Crystal; Space group; Case; Method; Remark; ¹¹B isotropic HFCC [MHz]; ¹¹B anisotropic hyperfine constant b (A∥ = a + 2b) [MHz]
h-boron nitride; P6_3/mmc; substitutional Mg impurity at the B site complexed with a N antisite on the B site, at the measured lattice, charge 0, spin 1/2, about C1 symmetry, nucleus: B with 3 N at 1.43 to 1.47 Å, 2.45 Å from the atom with the most spin; r2SCAN on HSE06 geometries; in a test radical the isotropic part was over 25% off the all-electron value; -3.45; 0.67